Crystal, Space group, System, Method, Remark, Result
cubic SrTiO3, -, potassium incorporated on the titanium sublattice, r²SCAN with HSE06 band edges, the host's gap is unsure; the carriers probably lie mostly on the host's atoms, charge-state transition level (−/3−) referenced to the VBM 1.34 eV; charge-state transition level (−/3−) under the CBM 1.99 eV
lead zirconate titanate 50/50 (Pb2ZrTiO6), R3m, Ga replacing Ti (GaTi), DD-RSH-CAM, a lower state may be missing; this method missed its lab check, charge-state transition level (3+/−) referenced to the VBM 0.66 eV; charge-state transition level (3+/−) under the CBM 3.76 eV
hexagonal La2O3, P-3m1, "Ge on La's site, net spin 1 μB at charge -2 and 0 μB at charge -3", HISS, one charge is never the lowest (negative U); it has rearranged away from the named sites; this method missed its lab check, charge-state transition level (2−/3−) referenced to the VBM 4.80 eV; charge-state transition level (2−/3−) under the CBM 1.09 eV
ordered Ga0.25Al0.75P, P-43m, "Sb replacing Al (SbAl), ordered alloy", DD-RSH-CAM, a charge may not be stable, charge-state transition level (0/−) referenced to the VBM 2.46 eV; charge-state transition level (0/−) under the CBM 0.01 eV
stibnite (diantimony trisulfide), -, "As replacing S (AsS), Wyckoff position 4c, coordinated by 3 Sb at an average distance of 2.72 Å", DD-RSH-CAM, an unsure finite-size correction; this method missed its lab check, charge-state transition level (5+/−) referenced to the VBM 0.67 eV; charge-state transition level (5+/−) under the CBM 1.14 eV
C, Fd-3m, "Ge on C's site next to interstitial C, in its lowest form at each charge", DD-r²SCAN, the spin is unsure, "charge-state transition level (+/0) referenced to the VBM 0.93 eV; pressure coefficient of ε(+1/0) − E_V 1 meV/GPa; pressure dependence of the (+1/0) level depth below E_C, d(E_C − E_T)/dP 5 meV/GPa"
zinc-blende gallium monoarsenide, -, "Cu-Sn pair (CuGa–SnGa), lowest-energy configuration for each charge state", r²SCAN, -, "charge-state transition level (0/−) referenced to the VBM 0.20 eV; pressure coefficient of ε(0/-1) − E_V 1 meV/GPa; pressure dependence of the (0/-1) level depth below E_C, d(E_C − E_T)/dP 110 meV/GPa"
monoclinic hafnium(IV) oxide, -, "Ca-F pair (Ca_Hf–F_i), spin state with total moment 1 μB for defect charge -2 and 0 μB for defect charge -3, metastable form of the defect at charge -3", HSE06, one charge is never the lowest (negative U), charge-state transition level (2−/3−) referenced to the VBM 2.33 eV; charge-state transition level (2−/3−) under the CBM 3.39 eV
lead(II) zirconate (PbZrO3), Pbam, Ru replacing Zr (RuZr), HSE06, less sure for a partly filled d or f shell; the host's gap is unsure, charge-state transition level (2−/4−) referenced to the VBM 3.38 eV; charge-state transition level (2−/4−) under the CBM 0.54 eV
an extra Ag atom in amorphous TiO2, -, mean over cells' lowest sites, HSE06 on r²SCAN geometries, not checked against measurements; a learned potential made the glass; charge or spin leaves the guest in some cells, charge-state transition level (2+/+) referenced to the VBM 1.28 eV
wurtzite aluminium nitride, -, "Ge-Ti pair (GeAl–TiAl), lowest-energy configuration for each charge state", DD-r²SCAN, the pair may not be bound; its two charges lie on unlike sites or axes; not checked against measurements, "charge-state transition level (2+/+) referenced to the VBM 3.29 eV; pressure coefficient of ε(+2/+1) − E_V 10 meV/GPa; pressure dependence of the (+2/+1) level depth below E_C, d(E_C − E_T)/dP 34 meV/GPa"
one In adatom on unsupported pentagonal single-layer PdSe2, -, -, HSE06, such values missed their lab check, charge-state transition level (+/0) referenced to the VBM 1.27 eV; charge-state transition level (+/0) under the CBM 0.94 eV; (+1/0) charge transition level relative to the vacuum level -4.71 eV; charge-state transition level (0/−) referenced to the VBM 1.81 eV; charge-state transition level (0/−) under the CBM 0.40 eV; (0/-1) charge transition level relative to the vacuum level -4.17 eV
α-diarsenic triselenide, -, "Ir replacing As (IrAs), 4e position, CN = 3 (Se), average neighbour distance 2.43 Å", DD-RSH-CAM, "a lower state may be missing; spin-orbit coupling matters here, and is left out; less sure for a partly filled d or f shell", charge-state transition level (0/2−) referenced to the VBM 1.58 eV; charge-state transition level (0/2−) under the CBM 0.57 eV
free-standing puckered GeS ML with Al at one Ge site, -, -, HSE06, such values missed their lab check, charge-state transition level (+/0) referenced to the VBM 1.00 eV; charge-state transition level (+/0) under the CBM 1.46 eV; (+1/0) charge transition level relative to the vacuum level -4.59 eV; charge-state transition level (0/−) referenced to the VBM 1.74 eV; charge-state transition level (0/−) under the CBM 0.71 eV; (0/-1) charge transition level relative to the vacuum level -3.85 eV
4H-SiC, P63mc, "S on C's site next to interstitial C, on the hexagonal site of C, net spin 1 μB at charge +1 and 0 μB at charge 0, in a metastable form at charge +1", HISS, it has rearranged away from the named sites; this method missed its lab check, charge-state transition level (+/0) referenced to the VBM 1.27 eV; charge-state transition level (+/0) under the CBM 2.42 eV
ordered Mg0.75Cd0.25Te, P-43m, "W replacing Mg (WMg), ordered alloy", HSE06, "spin-orbit coupling matters here, and is left out; less sure for a partly filled d or f shell; the host's gap may be too narrow", charge-state transition level (2+/+) referenced to the VBM 0.89 eV; charge-state transition level (2+/+) under the CBM 1.86 eV; charge-state transition level (+/0) referenced to the VBM 1.56 eV; charge-state transition level (+/0) under the CBM 1.20 eV; charge-state transition level (0/−) referenced to the VBM 2.48 eV; charge-state transition level (0/−) under the CBM 0.27 eV